Simulation summary

Task: estimate the PBEsol result for O6Pb2SnTi [P4mm].
Answer: me* 0.49 m_e

Task: estimate the LDA result for ordered BaHf0.5Zr0.5O3 [P4/mmm] (1.5 GPa).
Answer: me* 0.47 m_e

Q: What does PBE give for ordered Ba0.5Sr0.5Ti0.5Zr0.5O3 [Pmmm]?
A: The me* is 0.58 m_e.

Q: What does WC give for 6H-carborundum [P63mc] (remark: doubtful: the k-points may have missed a band edge, or a crossing of bands)?
A: The me* is 0.49 m_e.
In the lab, it shows an electron mass of 0.61 m_e (6H).

Q: What does r2SCAN give for ordered Sn0.25Ge0.25Si0.5O2 [P1]?
A: The me* is 0.70 m_e.

Q: What does r2SCAN give for ordered Sn0.25Si0.25Ge0.5O2 [P-1] ((001) biaxial strain, ε = +0.5%)?
A: The me* is 0.28 m_e.

Q: What does PBEsol give for Al6As2PSb3 [Cm] (+2.25% shear strain between [100] and [010])?
A: The me* is 0.12 m_e.

Task: estimate the r²SCAN+D3(BJ) result for LiBGeO4 [I-4].
Answer: me* 0.58 m_e

Task: estimate the PBE result for BiO6ScSn2 [Imm2] ((001) biaxial strain, ε = -4.5%).
Answer: me* 0.64 m_e

Task: estimate the LDA result for Li2SiO3 [Cmc21] (-2.4% biaxial strain in the (100) plane).
Answer: me* 0.58 m_e

Q: What does PBEsol+D3(BJ) give for α-caustic soda ((001) biaxial strain, ε = +4.5%)?
A: The me* is 0.49 m_e.

Task: estimate the WC result for As2MoO8Si [Pm].
Answer: me* 1.70 m_e